At the DFT-PBEsol level, Ti6SnBi (space group Pm-3) shows a density of 7.23 g/cm³, an energy above competing phases of 12 meV/atom and a states at Fermi level of 1.80 per eV per atom. At the the RPA on formation and cohesion (on r²SCAN's orbitals) level, silicon tetrafluoride (space group I-43m) shows a cohesive energy by the RPA of 4.79 eV per atom and a formation energy by the RPA of -3.32 eV per atom. According to DFT (r2SCAN), ordered Ta0.5Nb0.5O2(001) surface (space group P21) has a surface energy of 1.24 J/m². According to DFT (r2SCAN), Be2CdSe3 (space group Fdd2) has a volume of 20.5 Å³ per atom. At the DFT (r2SCAN) level, HfPtGa (space group P-62c) shows a shear modulus of 88 GPa and a Young's modulus of 226 GPa. According to DFT (r2SCAN), La3NiGe2 (space group Pnma) has a formation energy of -0.81 eV per atom. According to DFT (r2SCAN), Fe2Hf3Si3 (space group Cmcm) has a volume of 15.4 Å³ per atom. At the DFT (r2SCAN) level, ZnNbTi2 (space group F-43m) shows a bulk modulus of 121 GPa.